Simulation summary

1. CuBaSiTe₃ in Pc, no. 7: hybrid DFT (HSE06) κ_lat (a axis, 300 K, HSE06 BTE) 0.31 W m⁻¹ K⁻¹, lattice thermal conductivity along the b axis at room temperature from the Boltzmann transport equation with HSE06 0.28 W m⁻¹ K⁻¹, component of the lattice thermal conductivity tensor along c at room temperature (DFT-HSE06, BTE) 0.27 W m⁻¹ K⁻¹, thermal-conductivity-weighted median phonon mean free path at room temperature from HSE06 BTE calculations 12.8 nm, Tr(κ_L)/3 of the isotope-pure crystal at room temperature from the phonon Boltzmann equation with HSE06 0.29 W m⁻¹ K⁻¹, fraction of the scattering of heat-carrying phonons arising from four-phonon (4ph) processes in an HSE06 Boltzmann transport calculation at room temperature 20.0 %
2. FeNd₃O₆ in Cmc2₁, no. 36, (221)-oriented surface: r²SCAN+U (remark: may be polar) γ_surf 1.08 J/m²
3. TbRb₃I₆ in C2, no. 5: hybrid DFT (HSE06) (remark: 4f levels left out) calculated energy gap 4.60 eV
4. In₄Sb₃As in P4̄3m, no. 215, (100)-oriented surface: r²SCAN+rVV10 γ_surf 0.68 J/m²
5. MgCrO4 in Cmcm: DFT (r2SCAN) lattice thermal conductivity along the a axis at room temperature from the Boltzmann transport equation with r2SCAN 13.33 W m⁻¹ K⁻¹, lattice contribution to the thermal conductivity along b at room temperature (Boltzmann transport, r2SCAN meta-GGA) 8.29 W m⁻¹ K⁻¹, lattice thermal conductivity along [001] at room temperature obtained by solving the BTE with r2SCAN force constants 7.34 W m⁻¹ K⁻¹, phonon mean free path at which the normalized cumulative κ_L reaches 0.5 (BTE with r2SCAN, T = 300 K) 23.0 nm, average lattice thermal conductivity κ_L at room temperature without isotope scattering (Boltzmann transport equation, r2SCAN) 9.75 W m⁻¹ K⁻¹, four-phonon scattering rate of heat-carrying phonons normalized to their total rate at room temperature (Boltzmann equation, r2SCAN functional) 8.3 %
6. CaRh2O4 in Pnma: hybrid DFT (HSE06) calculated energy gap 2.78 eV
7. NbZrB₃ in Cmcm, no. 63: phonons alone in PBEsol, at 300 K electron MFP at room temperature 25.2 nm
8. Cs2Pd3Se4 in Fmmm: r²SCAN+rVV10 average volume per atom 28.2 Å³/atom
9. BeCdSe₂ in Pna2₁, no. 33, (110)-oriented surface: r²SCAN+rVV10 γ_surf 0.51 J/m²
10. ZnCd₄S₅ in R3m, no. 160: hybrid DFT (HSE06) calculated energy gap 2.23 eV
11. In2AlAs3 in I-4m2: r²SCAN+rVV10 lattice contribution to the thermal conductivity at room temperature, maximized over direction (Boltzmann equation, r2SCAN functional) 20.22 W m⁻¹ K⁻¹
12. Cu5O2(AsO4)2 in P-1: hybrid DFT (HSE06) HSE06 I_IR of the most intense line 1141 km/mol per formula unit, HSE06 total integrated infrared absorption intensity per unit volume 39.30 km/mol per Å³, HSE06 IR intensity ratio I_max/ΣI 14 %, HSE06 maximum zone-center phonon frequency without the non-analytical term correction 933 cm-1